{"compound": "Ba4As2O", "space_group": "Cmce", "method": "r²SCAN+rVV10", "B_0 [GPa]": 43}
{"compound": "Pt5Pd2Si3", "space_group": "Cmc21", "method": "DFT-r2SCAN", "average volume of palladium atoms by Bader partitioning [Å3]": 15.4, "average volume of platinum atoms by Bader partitioning [Å3]": 18.5, "average volume of silicon atoms by Bader partitioning [Å3]": 8.2}
{"compound": "Y2Ni3Ge", "space_group": "P63/mmc", "method": "DFT-r2SCAN", "bare intraband plasma frequency ħω_p [eV]": 2.94, "lowest unscreened intraband plasma energy over electric-field directions [eV]": 2.40, "lowest plasmon excitation energy [eV]": 15.51, "solar absorptivity of the opaque material [%]": 42, "fraction of daylight transmitted by a 10-nm-thick film [%]": 22, "spectral width of the indefinite-permittivity range [eV]": 0.00}
{"compound": "CuRb2As", "space_group": "Cmcm", "method": "r²SCAN+rVV10", "E_hull [meV per atom]": 0.0, "cohesive energy E_c [eV atom⁻¹]": 2.63, "ρ_calc [g cm⁻³]": 4.25}
{"compound": "ZnCuF6", "space_group": "P-31c", "method": "DFT-r2SCAN", "volume per atom [Å³ per atom]": 11.1}
{"compound": "PtFe5", "space_group": "Cmmm", "method": "DFT-r2SCAN", "formation energy from the elements [eV atom⁻¹]": -0.16}
{"compound": "Pd12Y3Ca", "space_group": "P4/mmm", "method": "DFT-r2SCAN", "computed bandgap energy [eV]": 0.00}
{"compound": "In4Sr", "space_group": "I4/mmm", "method": "DFT-r2SCAN", "ε_2^inter(3 eV)": 15, "ε_2^inter(5 eV)": 3.2}
{"compound": "AuMoZr6", "space_group": "I4/mmm", "method": "DFT-r2SCAN", "ε_2^inter(3 eV)": 16, "ε_2^inter(5 eV)": 8.4}
{"compound": "Ca(HSeO4)2·H2O", "space_group": "P21/c", "method": "DFT-HSE06", "computed smallest direct band-gap energy E_g,dir [eV]": 5.83, "computed energy gap including spin-orbit interaction [eV]": 5.84}
{"compound": "ordered Cs1.5K0.5TeO3", "space_group": "P-3m1", "method": "r²SCAN+rVV10", "E_hull [meV per atom]": 0.0, "cohesive energy E_c [eV atom⁻¹]": 3.79, "ρ_calc [g cm⁻³]": 4.55, "formation energy with SOC [eV atom⁻¹]": -1.671}
{"compound": "RbLi2VSe4", "space_group": "I-42m", "method": "DFT-HSE06", "computed smallest direct band-gap energy E_g,dir [eV]": 1.84, "computed energy gap including spin-orbit interaction [eV]": 1.78}
{"compound": "Mn6Ga2CN", "space_group": "Fm-3m", "method": "DFT-r2SCAN", "ħω_p [eV]": 1.69, "Fermi-surface rms average of v_F [×10⁵ m/s]": 2.16, "ρ·λ [×10⁻¹⁶ Ω m²]": 42.0}
{"compound": "CoFe2CrP2", "space_group": "Pmc21", "method": "DFT-r2SCAN", "average QTAIM charge of Cr [e]": 0.98, "average QTAIM charge of Fe [e]": 0.41, "average QTAIM charge of Co [e]": -0.02, "average QTAIM charge of P [e]": -0.89}
{"compound": "RuNiAcO6", "space_group": "P312", "method": "DFT-HSE06", "computed bandgap energy [eV]": 2.25}
{"compound": "Bi4Au4Ba3", "space_group": "Immm", "method": "r²SCAN+rVV10", "ρ × λ (worst axis) [×10⁻¹⁶ Ω m²]": 143}
{"compound": "AlBiS2", "space_group": "P3m1", "method": "r²SCAN+rVV10", "formation energy from the elements [eV atom⁻¹]": -0.87}
{"compound": "ScK2CsI6", "space_group": "R3", "method": "r²SCAN+rVV10", "volume per atom [Å³ per atom]": 47.3}
{"compound": "MgLiCsS2", "space_group": "I-4m2", "method": "r²SCAN+rVV10", "computed smallest direct band-gap energy E_g,dir [eV]": 3.93}
{"compound": "IrMgBa", "space_group": "P4/nmm", "method": "DFT-r2SCAN", "ε_2^inter(0.5 eV)": 19, "ε_2^inter(0.75 eV)": 5.4, "ε_2^inter(1 eV)": 9.1, "ε_2^inter(1.25 eV)": 17, "ε_2^inter(1.5 eV)": 20, "ε_2^inter(2 eV)": 20}
{"compound": "PdSrLiAs2", "space_group": "I-4m2", "method": "DFT-r2SCAN", "ε_2^inter(3 eV)": 8.8, "ε_2^inter(5 eV)": 7.6}
{"compound": "AlLiK2P2", "space_group": "Ibam", "method": "DFT-r2SCAN", "electron DOS effective mass [m₀]": 0.92, "N_C (300 K) [cm^-3]": 2.2e+19, "CB1–CB2 separation [eV]": 0.67, "hole eff. mass [m₀]": 1.7, "density-of-states mass m_d* for holes [m₀]": 3.3, "VB effective density of states at 300 K [cm^-3]": 1.5e+20}
{"compound": "ordered Hf0.5Zr0.5O2", "space_group": "P21/c", "method": "r²SCAN shifted to the HSE06 gap", "long-wavelength refractive index": 2.04, "high-frequency relative permittivity": 4.17, "n(589 nm)": 2.08, "birefringence Δn at long wavelengths": 0.111, "Δn(589 nm)": 0.116, "Abbe value": 39}
{"compound": "LiK3SiO4", "space_group": "P21/c", "method": "DFT-r2SCAN", "CBM effective mass [m₀]": 0.51}
{"compound": "Tl4NpS4", "space_group": "C2/m", "method": "r²SCAN+rVV10 shifted to the HSE06 gap", "n_b(589 nm)": 3.16, "589 nm refractive index for polarization 22° off the c-axis": 3.19, "RI at 589 nm (vibration direction 54° from a)": 3.23}
{"compound": "CrZrO4", "space_group": "P1", "method": "r²SCAN+U", "volume per atom [Å³ per atom]": 11.1}
{"compound": "AgNi6W", "space_group": "P4/mmm", "method": "DFT-r2SCAN", "computed energy gap including spin-orbit interaction [eV]": 0.00}
{"compound": "LaPO4", "space_group": "Cmcm", "method": "DFT-r2SCAN", "n(O 2p) per atom summed over filled states": 4.9, "mean energy of the filled oxygen 2p states measured from the valence band edge [eV]": -2.41}
{"compound": "C5H6AgN3O3", "space_group": "P1", "method": "DFT-HSE06", "computed bandgap energy [eV]": 3.64}
{"compound": "Ba4NiZn3", "space_group": "Pmm2", "method": "DFT-r2SCAN", "ε_2^inter(3 eV)": 5.0, "ε_2^inter(5 eV)": 3.0}
{"compound": "Pt4LaSi12", "space_group": "Im-3", "method": "DFT-r2SCAN", "n(Si 3p) per atom summed over filled states": 2.7, "silicon 3p band centre (filled states only, Fermi level at zero) [eV]": -3.47}
{"compound": "Ga2BiOF7", "space_group": "Imm2", "method": "r²SCAN with spin–orbit coupling", "E_g (r2SCAN+SOC) [eV]": 4.38}